Simulation summary

[PBEsol ΔSCF on r²SCAN+rVV10 geometries] (0001) surface of ruthenium with every fcc hollow occupied by one hydrogen atom, C atom (bonded to 3 H and C; one of 3 alike) of intact adsorbed (3-aminopropyl)triethoxysilane, at a coverage of 0.63/nm² (remark: not checked against measurements; at best metastable, as a reacted form is lower): core-level C 1s binding-energy shift (relative to C bonded to 3 H and C in gaseous APTES, after adding the adsorbate-free surface's work function) = -0.51 eV
[transition-state theory on r²SCAN+rVV10] Ti/Ag(111) (single adatom, B step, triangular microfacet) (remark: this method missed its lab check on barriers; the adatom is metastable, as it's lower once it enters or rearranges the surface): Γ_hop per path for step descent at 25 °C = 250 s⁻¹, Γ_hop per path for step descent at 100 °C = 24000 s⁻¹, Γ_hop per path for step descent at 250 °C = 4.5e+06 s⁻¹, Γ_hop per path for step descent at 400 °C = 8.1e+07 s⁻¹
[rev-vdW-DF2] reaction H2O2* → 2 OH* on Rh(111) precovered with 1.3 hfac per nm², 1.57 nm² cell, hfac: hexafluoroacetylacetonate (remark: this method missed its lab check on clean surfaces' barriers; an adsorbed state may be short-lived; the saddle is mainly another motion than the bond's breaking): energy barrier for the surface reaction from the adsorbed initial state = 0.02 eV
[RPBE//rev-vdW-DF2] reaction ZrCp2Cl2* + H* → ZrCpCl2* + CpH* on Si-terminated ZrSi2(021) (axes c < a < b) (remark: the barrier may be far too high, as the path may not begin at the reactant's lowest pose; DFT didn't follow the whole path): activation barrier with respect to the separately adsorbed reactants = 1.62 eV
[r²SCAN on r²SCAN+rVV10 geometries] p(2×2) asymmetric-dimer reconstruction of clean Ge(100), surface Ge atom (bonded to H and 3 Ge; 0.5 Å below the adsorbate-free surface's top heavy atom) beside reacted H2Se (split into HSe (on Ge) and H (on Ge)), at a coverage of 0.78/nm² (remark: other products may be lower): Ge Bader charge (ground state) = 0.31 e, atoms-in-molecules (AIM) charge on Ge with the core vacancy present and its charge counted = 0.00 e
[HSE06 on r²SCAN geometries] amorphous In-Ga oxide (In:Ga = 1:2), O atom (bonded to 2 In and 2 Ga; 2.13 Å from the defect) at an O vacancy with one H 3.6 Å away (charge -1; as H on metal; the missing O was bonded to 1 In and 2 Ga; the metals nearest to the vacant site are In at 1.5 Å, Ga at 1.7 Å, In at 2.5 Å, Ga at 3.0 Å and Ga at 3.3 Å) (remark: such values missed their lab check; a learned potential made the glass; metals trap two of the electrons, and in HSE06 such forms are almost never as stable as charge +1): NQCC C_Q for ¹⁷O = 1.37 MHz
[r²SCAN+rVV10] Al substitutional at the Sn site of freestanding single-layer SnO (remark: the same atoms are lower as another defect; such values missed their lab check): (−/0) level relative to the valence band maximum = 2.65 eV, (−/0) level's depth below the conduction band minimum = 0.77 eV, position of the 0/-1 defect transition level relative to E_vac = -3.21 eV
[DD-r²SCAN] A-La2O3, chromium-on-lanthanum substitution, total spin moment of 2 μB in the +1 charge state and 3 μB in the 0 charge state (remark: such values missed their lab check): reorganization energy in charge state +1, from the optimized geometry of charge state 0 = 1.67 eV, Huang–Rhys S of the final charge state +1 after a vertical transition at the geometry of charge state 0 = 38, effective phonon energy at charge +1, +1/0 configuration coordinate = 41 meV, reorganization energy in charge state 0, from the optimized geometry of charge state +1 = 1.72 eV, Huang–Rhys S of the final charge state 0 after a vertical transition at the geometry of charge state +1 = 43, effective phonon energy at charge 0, +1/0 configuration coordinate = 37 meV